DFT results

Al16As15Si in I-43m by r²SCAN -> net spin moment 0.00 μ_B/atom